| crystal | case | method | shortest bond length from Ru to the ligand's amine N [Å] | longest bond length from Ru to the ligand's amine N [Å] | Ru–O distance to the aqua ligand [Å] |
|---|---|---|---|---|---|
| aqueous [Ru(C2H8N2)2(H2O)2]³⁺ | octahedral, doublet, ligand bound by 4 amine N; ligand, in any protonation state: ethylenediamine | B3LYP-D4/C-PCM with no outer waters | 2.075 | 2.123 | 2.095 |